First-principles data

## AlN in F-43m, (110) surface, 6.2 Å film
DFT-PBE results
ionization energy: 5.73 eV
lab value: AlN (P63mc): ionisation energy = 9.5 eV (air-exposed epitaxial film, unchanged after sputter and anneal, synchrotron ARUPS)